{"compound": "FeMn3", "space_group": "Pmmm", "method": "DFT-r2SCAN", "nearest neighbours (Mn–Fe) [Å]": 2.57, "nearest neighbours (Mn–Mn) [Å]": 2.61}